HfS2 in P63/mmc by r²SCAN+rVV10 => exfoliation energy per unit area 11.2 meV/Å², exfoliation energy 43 meV atom⁻¹, exfoliation energy from a more stable stacking 16.9 meV/Å²
hexagonal BTO in P6_3/mmc, #194, (10-10) slab, top layer 2 O, then Ba2Ti2O2 by DFT (r2SCAN) => directionally averaged tensile surface stress -0.2 N/m
calcium titanate-type magnesium aluminate, magnesium on the aluminum site, growth conditions most conducive to defect formation by r²SCAN with HSE06 band edges (remark: further charges may be stable) => energy of defect formation with the Fermi level at the gap centre -0.87 eV
CsF7Rb2Si in P4/mbm, #127, neutral missing rubidium atom, Rb-rich limit by DFT (r2SCAN) => unrelaxed E_form 6.23 eV